Calculated properties

| formula | symmetry | case | theory | result |
|---|---|---|---|---|
| MnWN2 | P63/mmc | neutral W vacancy, 32-atom cell | rVV10 | mean density of states in a window of roughly ±0.4 eV centred on EF 0.519 states/eV per atom; spin polarisation of the electronic states near the Fermi level -15.15 %; largest single-site spin moment (m_max) 2.070 μB |
| Hf3ZrN2 | C2/m | neutral hydrogen interstitial, supercell of 36 atoms | HSE06 | mean density of states in a window of roughly ±0.4 eV centred on EF 0.462 states/eV per atom |
| Co5B2P | Fmmm | substitutional iron impurity at the cobalt site (4-fold site), 1/20 substitution | r2SCAN | mean density of states in a window of roughly ±0.4 eV centred on EF 0.590 states/eV per atom; spin polarisation of the electronic states near the Fermi level -42.84 %; cell spin magnetic moment 23.33 μB; largest single-site spin moment (m_max) 2.852 μB |
| HfRh2Zn | P4/mmm | neutral carbon interstitial, supercell of 32 atoms | r2SCAN+SOC | mean density of states in a window of roughly ±0.4 eV centred on EF 0.271 states/eV per atom |
| VRh2Ga | P4/mmm | substitutional copper impurity at the rhodium site, 1/16 substitution | rev-vdW-DF2 | mean density of states in a window of roughly ±0.4 eV centred on EF 0.646 states/eV per atom |
| CoAu2Cu3Sn6 | P3m1 | neutral vacancy on the tin sublattice (site 3 of 6), supercell of 36 atoms | HSE06 | mean density of states in a window of roughly ±0.4 eV centred on EF 0.339 states/eV per atom |
| Sc2ZrN2 | R-3m | - | HSE06 | mean density of states in a window of roughly ±0.4 eV centred on EF 0.403 states/eV per atom |
| IrGa2 | P-62m | neutral Ga vacancy (12-fold site), 27-atom cell | HISS | mean density of states in a window of roughly ±0.4 eV centred on EF 0.239 states/eV per atom |
| ZrPt3S2Se6 | P3m1 | neutral Pt vacancy (site 2 of 3), 36-atom cell | GFN1-xTB (tight binding) | mean density of states in a window of roughly ±0.4 eV centred on EF 0.565 states/eV per atom |
| Zr2RhNiCu2In2 | P-4m2 | neutral vacancy on the rhodium sublattice, supercell of 32 atoms | r2SCAN | mean density of states in a window of roughly ±0.4 eV centred on EF 0.535 states/eV per atom |
| Ta5Pd | P4/mmm | neutral helium interstitial, supercell of 24 atoms | PBEsol | mean density of states in a window of roughly ±0.4 eV centred on EF 0.888 states/eV per atom |
| YAu2Al4Si | P4/nmm | neutral antisite gold on the silicon sublattice, supercell of 32 atoms | r2SCAN+SOC | mean density of states in a window of roughly ±0.4 eV centred on EF 0.239 states/eV per atom |